Compound & Space group & Case & Method & Remark & Result \\
\hline
V_Si near SiO$_{2}$/4H-SiC on the polar (0001) and (000-1) faces & - & in 4H-SiC, 6.4 Å from C-face SiO$_{2}$/4H-SiC(000$\bar{1}$) interface 2, site coordinated by 4 C & r²SCAN & one site in one model; shallow levels aren't counted; the defect moves or rebonds away from this site & thermodynamically stable charge state with E$_{F}$ at the 4H-SiC valence band maximum 2 e; q at E$_{F}$ = E$_{CBM}$ (4H-SiC) -3 e \\
gas-phase dissociation SiCl2(SMe)⁺ → SiCl2 + SMe⁺ & - & - & ωB97M-V//ωB97X-D3(BJ) & not checked against measurements & dissociation energy at 0 K 3.95 eV \\
non-crystalline In-Ga oxide of metal composition In:Ga = 3:1 & - & O atom (bonded to 1 In and 2 Ga; 3.84 Å from the defect) at interstitial H (charge -1; as a hydroxyl; nearest metals Ga at 2.4 Å, Ga at 2.5 Å, In at 2.7 Å, Ga at 2.8 Å and In at 3.0 Å) & HSE06 on r2SCAN geometries & such values missed their lab check; a learned potential made the glass; it may ionize in a larger cell; metals trap two of the electrons, and in HSE06 such forms are almost never as stable as charge +1; includes a lasting rearrangement of the glass & C_Q(¹⁷O) 6.20 MHz \\
TiSi2 & Fddd & free-standing 1.7 nm thick (001) film, with a the shortest axis and c the longest, 8 atomic layers, with 5.1 F atoms/nm² adsorbed in an ordered layer on the top face & PBEsol on rescaled r2SCAN geometries & not checked against measurements & adsorption energy per F atom relative to ½ F$_{2}$ (negative = bound, no ZPE) -4.44 eV \\
gaseous RuCl(OH)⁺ & - & quartet, cation of: chloro(hydroxo)ruthenium & ωB97X-D3(BJ) & - & zero-point energy 0.377 eV \\
gaseous Zr(iPr)Cl3 & - & name: trichloro(isopropyl)zirconium & binary-encounter-Bethe (BEB) theory on Hartree-Fock orbitals with an ωB97M-V threshold & not checked against measurements; Hartree-Fock's electronic state may differ from DFT's & total ionization cross section at an incident electron energy of 10 eV 0.105 Å²; total ionization cross section at an incident electron energy of 12 eV 0.412 Å²; total ionization cross section at an incident electron energy of 15 eV 2.09 Å²; total ionization cross section at an incident electron energy of 20 eV 7.07 Å²; total ionization cross section at an incident electron energy of 30 eV 13.8 Å²; total ionization cross section at an incident electron energy of 50 eV 19.4 Å² \\
gaseous MnBr(CO)3⁻ & - & anion of: bromotricarbonylmanganese & ωB97M-V//ωB97X-D3(BJ) & - & ground-state 2S + 1 value 2 \\
2×1-reconstructed Si$_{0.5}$Ge$_{0.5}$(100) surface, one H on each dimer atom, after it has adsorbed 4.9 HCl per nm² & - & 1.23 nm^2 surface supercell & r2SCAN+rVV10 & a rebuilt layer, which a real surface needn't reach; from a provisional projection; one random arrangement of the alloy & avg. ICOHP(Si–Ge) before modification (intact back bonds, lifted surface Si bound to 3 added Cl) -4.98 eV; ⟨ICOHP⟩ of intact Si–Ge back bonds after modification (lifted surface Si carrying 3 added Cl) -5.52 eV \\
polar o-Hf$_{0.5}$Zr$_{0.5}$O$_{2}$ co-doped on the cation sublattice with In (12.5%) and Nb (12.5%) & - & zero stress, single Hf$_{12}$Zr$_{12}$In$_{4}$Nb$_{4}$O$_{64}$ SQS cell, homogeneous polarization switching with polar and spacer layers interchanged & r²SCAN & not checked against measurements; another path to the same state is lower & polarization reversal barrier 36.6 meV per formula unit \\
CH$_{3}$C(C)(CH$_{2}$)NH$_{2}$* → CH$_{3}$C(CH$_{2}$)NH$_{2}$* + C* on Co(0001) & - & - & harmonic transition-state theory on rev-vdW-DF2 & this method missed its lab check on barriers & lg(k$_{fwd}$/s⁻¹) at 200 °C 7.0; lg(k$_{fwd}$/s⁻¹) at 300 °C 8.0; lg(k$_{fwd}$/s⁻¹) at 400 °C 8.7; log10(k$_{rev}$/s⁻¹) at 300 °C, per site at unit coverages 7.7 \\
amorphous InGaZnO$_{4}$ with a low mass density of 4.75 g cm⁻³ & - & In atom (with a share of the trapped electrons; neighbours O at 2.21, 2.21, 2.24 and 2.29 Å; nearest metal In at 3.14 Å; 1.76 Å from the defect) at an O vacancy (charge 0; the missing O was bonded to 3 In; nearest metals In at 1.8 Å, In at 1.9 Å, In at 2.3 Å, Ga at 3.2 Å and Zn at 3.6 Å) & r²SCAN & such values missed their lab check, which had only other elements; a learned potential made the glass & ¹¹⁵In C_Q -112 MHz; η$_{Q}$ 0.38 \\
InN & P6$_{3}$mc & I1 stacking fault on (0001), compressed by 3% perpendicular to the plane, with the work term for that constant stress included, periodic images 47 Å apart & r²SCAN & not checked against measurements & computed band gap reduction 0.039 eV; valence-band offset relative to the perfect crystal (positive when the edge is higher) 0.022 eV; conduction band offset relative to the perfect crystal (positive upward) -0.017 eV \\
fluorosilicate glass (SiOF) with 7% F (modelled as Si36F8O68) & - & one NH3 molecule, at one cell's bottleneck, in a ring of 8 Si and 8 O atoms, centred 2.28 Å from the nearest atom of the undisturbed glass, closest contact H to O 2.07 Å & r2SCAN+rVV10 & the glass is a bond-switching model & length of the diffusive jump over the energy barrier 3.2 Å; maximum displacement of any glass atom between the initial and final states of the hop 0.3 Å; single-hop migration barrier from the shallower site (coarser settings) 0.22 eV; single-jump E$_{a}$ from the more stable side (coarser settings) 0.53 eV \\
otherwise H-terminated 4H-SiC(0001) with bilayer steps & - & reaction PH3(g) → PH2* + H* (dissociative adsorption; PH2 goes to the Si atom and H to the C atom) at an atom of a step's edge and a top atom bonded to it (bare C and bare Si), periodic surface cell, 2.62 nm² & rev-vdW-DF2//r2SCAN+rVV10 & r2SCAN+rVV10 missed its lab check on barriers & barrier height referenced to the adsorbed state 0.63 eV; energy of the transition state above the separated reactants -0.33 eV; E$_{a}$,rev 2.67 eV \\
Si2ON2 & Cmc21 & Rh on Si's site & r2SCAN with HSE06 band edges & less sure for a partly filled d or f shell; the host's gap may be too narrow & charge-state transition level (0/1+) referenced to the VBM 1.67 eV; charge-state transition level (0/1+) under the CBM 4.95 eV; charge-state transition level (1−/0) referenced to the VBM 3.06 eV; charge-state transition level (1−/0) under the CBM 3.55 eV; charge-state transition level (2−/1−) referenced to the VBM 4.33 eV; charge-state transition level (2−/1−) under the CBM 2.28 eV \\
theta-Al$_{2}$O$_{3}$ & - & aluminum–oxygen divacancy (VAl–VO), charge +2, spin 3/2, on the Al site with 4 O at a mean 1.77 Å and the O site with 3 Al at a mean 1.83 Å, about Cs symmetry, nucleus: Al with 6 O at 1.85 to 1.93 Å, part of the defect, 3.52 Å from the atom with the most spin & r2SCAN on HSE06 geometries & the ground state is unsure & e²qQ/h of ²⁷Al -6.47 MHz; Voronoi spin population of the atom -0.017 electrons \\